## gas-phase reaction BH2(NHtBu) → BH2(NH2) + Me2C=CH2
transition-state theory on ωB97M(2)//PBE0-D3(BJ) results
remark: not checked against measurements
log10 of the high-pressure-limit rate constant in s⁻¹ at 200 °C: -23.3
log10 of the high-pressure-limit rate constant in s⁻¹ at 300 °C: -16.7
log10 of the high-pressure-limit rate constant in s⁻¹ at 400 °C: -12.0

## H2O2(ads) → 2 OH(ads) on Ir(111)
optB88-vdW//rev-vdW-DF2 results
remark: not checked against measurements
ΔE_r (each adsorbed species calculated separately): -2.38 eV

## silicon (100) surface, 2×1 dimer reconstruction, with one hydrogen atom on each dimer atom, HfCl4 adsorbed on a full inhibitor layer of butylphosphonic acid (bound by BuPO3H2 + H* → PC4H10O3* + H2; 5.1 per nm²), cell footprint 1.18 nm², gas pressure set to 10 Pa
transition-state theory on r2SCAN+rVV10 results
remark: not checked against measurements; with estimated vibrations
log10 of the equilibrium site occupancy (fraction of sites) by the intact molecule at 250 °C, neglecting reactions: -8.3

## a-Si3N4 surface bearing 4.3 NH2 groups and 4.3 NH groups per nm², reaction N-[C4H8O]* + Hf(NEtMe)4 → N-Hf(NEtMe)3* + [C4H8O]NEtMe* (Hf(NEtMe)4 = tetrakis(ethylmethylamido)hafnium) at a full inhibitor layer of butanal (bound by butanal → C4H8O*; 0.9 per nm²), cell footprint 1.16 nm², gas pressure set to 10 Pa
transition-state theory on r2SCAN+rVV10 results
remark: not checked against measurements; an unconfirmed saddle; crowded by its periodic images; its edge-sharing tetrahedra may be unusually reactive; one patch of a glass that a learned potential made; the product can fall back, so it assumes a further step that takes 1 s; the slab has a lower form; with estimated vibrations
log₁₀ of the net reaction rate per surface site (s⁻¹) at 150 °C, side reactions ignored: -21.9
log₁₀ of the net reaction rate per surface site (s⁻¹) at 250 °C, side reactions ignored: -18.8
log₁₀ of the net reaction rate per surface site (s⁻¹) at 350 °C, side reactions ignored: -17.2

## post-reaction complex of the ligand exchange HfCl4 + AlI3 → HfCl3I + AlClI2 in the gas phase, S = 0
ωB97X-D3(BJ) results
S_rel (298 K, 1 bar, separated reactants as zero): -177.2 J/(mol K)
bond length d_Hf–I of the additional bond between the two reacting species: 3.01 Å
Mayer bond order of the additional Hf–I bond between the two reactants: 0.50
bond length d_Cl–Al of the additional bond between the two reacting species: 2.19 Å
Mayer bond order of the additional Cl–Al bond between the two reactants: 0.88
sum of Hirshfeld atomic charges Σq over the fragment from reactant 1: -0.08 e

## an isolated pair of neutral He and Co atoms, lowest electronic state found, classical scattering by the repulsive part of the potential, by centre-of-mass energy
scalar-relativistic MP2 results
remark: not checked against measurements; less sure, as one determinant describes the pair poorly
σ_m at 100 eV: 1.12 Å²
σ_m at 300 eV: 0.548 Å²
σ_m at 1000 eV: 0.221 Å²
σ_m at 3000 eV: 0.0776 Å²

## Cu3Au-type TaIr3, no grain boundaries, completely diffuse surface scattering, orientation average
r2SCAN + SOC + a Boltzmann size-effect model results
remark: not checked against measurements; its bulk resistivity comes from a calculation that missed its lab check
ρ(295 K) of a square wire, w = h = 5 nm: 37.5 micro-ohm cm
ρ(295 K) of a square wire, w = h = 10 nm: 23.5 micro-ohm cm
ρ(295 K) of a square wire, w = h = 20 nm: 16.4 micro-ohm cm
ρ(295 K) of a square wire, w = h = 50 nm: 12.0 micro-ohm cm

## α-cristobalite SiO2(101) with a single-silanol surface concentration of 4.9 × 10¹⁴ cm⁻², reaction O-GaMe2* + O → O-GaMe(CH2)* + OH (hydrogen abstraction by a radical; following O-H* + GaMe3 → O-GaMe2* + CH4; the grafted Ga is bonded to one O and one OH of the surface), lateral cell size 1.63 nm²
rev-vdW-DF2//r2SCAN+rVV10 results
remark: not checked against measurements; no other adsorption site was searched
E_ads before reaction (negative = bound): -0.54 eV